[HSE06] Cs2ScCuP2 (P-4m2): calculated Eg (direct) = 1.76 eV, calculated band gap with SOC = 1.75 eV
[HSE06] Ir2Sb3As3 (R-3): calculated Eg (direct) = 0.73 eV, calculated band gap with SOC = 0.75 eV
[HSE06] BiMg3Al5Te9 (P1): calculated Eg (direct) = 2.61 eV, calculated band gap with SOC = 2.29 eV
[r2SCANh] MnHfO3 (R3c): calculated Eg (direct) = 4.27 eV, calculated band gap with SOC = 4.23 eV, density = 7.83 g/cc, energy relative to the most stable decomposition products = 16 meV atom⁻¹
[HSE06] chalcopyrite BeSiAs2 (I-42d): calculated Eg (direct) = 1.67 eV, calculated band gap with SOC = 1.54 eV, density = 4.12 g/cc, energy relative to the most stable decomposition products = -111 meV atom⁻¹
[HSE06] Pr3IrTe4 (Cc) (remark: 4f levels left out): calculated Eg (direct) = 0.91 eV, calculated band gap with SOC = 0.85 eV
[r2SCAN+rVV10] zirconium tribromide (ZrBr3) (Fddd): calculated Eg (direct) = 0.60 eV
[r2SCAN+U] TaMoO4 (Cmmm): calculated Eg (direct) = 1.47 eV, calculated band gap with SOC = 1.32 eV
[HSE06] chalcopyrite CuInS2 (I-42d): calculated Eg (direct) = 1.20 eV, calculated band gap with SOC = 1.19 eV; vs experiment: band gap 1.55 eV (chalcopyrite), band gap 1.5 eV (chalcopyrite, 298 K)
[HSE06] Sr3PI3 (I4132): calculated Eg (direct) = 2.79 eV, calculated band gap with SOC = 2.77 eV, density = 4.06 g/cc, energy relative to the most stable decomposition products = -16 meV atom⁻¹
[HSE06+D3] CaGa4(OH)2S4 (P-3m1): calculated Eg (direct) = 3.19 eV, density = 3.58 g/cc
[HSE06] MgSi2O5 (Pbcn): calculated Eg (direct) = 6.45 eV
[HSE06] Ca2VO4 (Pbam): calculated Eg (direct) = 3.30 eV, density = 3.91 g/cc, energy relative to the most stable decomposition products = 36 meV atom⁻¹
[HSE06] K2NaBiO4 (P2/c): calculated Eg (direct) = 2.77 eV, calculated band gap with SOC = 2.75 eV
[HSE06] MnAs2O6 (P-31m): calculated Eg (direct) = 3.76 eV
[HSE06] strontium metaborate (SrB2O4) (Pbcn): calculated Eg (direct) = 6.84 eV, density = 3.30 g/cc, energy relative to the most stable decomposition products = 7 meV atom⁻¹